{"formula": "LiN3 (lithium azide)", "sg": "R-3m", "case": "(11-20) face, d_slab = 6.5 Å", "xc": "r²SCAN", "calculated smallest direct gap [eV]": 4.413}
{"formula": "(11-20) TlAsTe2 surface", "sg": "R3m", "case": "d_slab = 10.4 Å", "xc": "BEEF-vdW", "calculated smallest direct gap [eV]": 0.999}
{"formula": "Bi2Sb2STe5", "sg": "P2/m", "xc": "GW (G0W0@r2SCAN)", "calculated smallest direct gap [eV]": 0.391}
{"formula": "(100) Rb4GaI5 surface", "sg": "I4", "case": "d_slab = 22.5 Å", "xc": "SG4", "calculated smallest direct gap [eV]": 3.228}
{"formula": "AlPSiS", "sg": "P3m1", "xc": "HSE06+D3", "calculated smallest direct gap [eV]": 2.868, "harmonic mean of the directional hole effective masses [m₀]": 0.589}
{"formula": "K2HOBr", "sg": "P21/m", "case": "(100) surface, 12.6 Å film", "xc": "HSE", "calculated smallest direct gap [eV]": 4.758}
{"formula": "Sb6S4Te5", "sg": "C2/m", "case": "two-dimensional structure, 1 ML", "xc": "r²SCAN", "calculated smallest direct gap [eV]": 0.995}
{"formula": "(11-20) InAl3PAs3 surface", "sg": "P3m1", "case": "d_slab = 10.1 Å", "xc": "HSE", "calculated smallest direct gap [eV]": 2.163}
{"formula": "InAlPSb", "sg": "P3m1", "xc": "HISS", "calculated smallest direct gap [eV]": 0.767}
{"formula": "CsNa2F3", "sg": "Immm", "xc": "HSE12s", "calculated smallest direct gap [eV]": 8.157}
{"formula": "(001) Ca2CdSb2 surface", "sg": "Pnma", "case": "d_slab = 8.7 Å", "xc": "HSE", "calculated smallest direct gap [eV]": 0.971}
{"formula": "InPbClI2", "sg": "Cmcm", "case": "sheet, 2 layers", "xc": "HSE", "calculated smallest direct gap [eV]": 3.132}
{"formula": "(010) In3Ga2P2As3 surface", "sg": "Cm", "case": "d_slab = 6.2 Å", "xc": "GGA-PBEsol", "calculated smallest direct gap [eV]": 0.674}
{"formula": "(110) Ba2Ti3Se8 surface", "sg": "C2/m", "case": "d_slab = 19.8 Å", "xc": "sX-LDA", "calculated smallest direct gap [eV]": 1.400}
{"formula": "(100) ZnSb2 surface", "sg": "P21/c", "case": "d_slab = 9.8 Å", "xc": "MS-PBEl", "calculated smallest direct gap [eV]": 0.790}
{"formula": "(001) Zr2N2O surface", "sg": "C2/m", "case": "d_slab = 12.2 Å", "xc": "LDA", "calculated smallest direct gap [eV]": 2.123}